Computed values

Al(N(CH3)2)2(acac) on Al/Rh-terminated RhAl(110), acac: acetylacetonate by RPBE//rev-vdW-DF2 (remark: the same calculation in rev-vdW-DF2 missed its lab check) => adsorption energy (negative values indicate binding) 0.57 eV, ΔE_f (vs. Al(s), CH4(g), H2O(g), NH3(g), H2(g)) 9.44 eV
uncovered (0001) face of alpha-phase Al2O3, reaction H2S → SH* + H* (dissociative adsorption), 1.37 nm² supercell by ωB97M-V//r²SCAN+rVV10 (remark: r2SCAN+rVV10 missed its lab check on barriers) => activation barrier relative to the adsorbed state 0.18 eV, transition state energy with respect to the isolated reactants -0.75 eV, energy barrier of the reverse step 0.64 eV